DFT results

| formula | space group | functional | remark | formation energy [eV/atom] |
|---|---|---|---|---|
| NaAuBaSe$_{2}$ | P2/c | r2SCAN+rVV10 | doubtful: it includes the strain energy of another functional's geometry | -1.38 |
| MgPtGa$_{3}$ | I4mm | DFT-HSE06 | - | -0.48 |
| HfTiZnCu | P4mm | mBEEF | - | -0.16 |
| Sr$_{4}$MgTe$_{5}$ | I4/mmm | DFT-PBEsol | - | -1.51 |
| CaAsH | P2$_{1}$/m | DFT-PBEsol | - | -0.70 |
| CuRh$_{2}$Zn | I$\bar{4}$m2 | LAK | doubtful: it includes the strain energy of another functional's geometry | -0.14 |
| ZrTiN$_{2}$O | C2/m | DFT-HSE06 | - | -2.15 |
| BaCuSb | P$\bar{6}$m2 | AM05 | - | -0.65 |
| Al$_{8}$N$_{5}$P$_{3}$ | P3m1 | DFT-r2SCAN | - | -0.97 |
| MgNiPtZn | F$\bar{4}$3m | DFT-HSE06 | doubtful: it includes the strain energy of another functional's geometry | -0.54 |
| CaZrGa | P4/nmm | DFT-HSE06 | - | -0.32 |
| NbMn$_{4}$Cd | F$\bar{4}$3m | MS-B86bl | doubtful | 0.16 |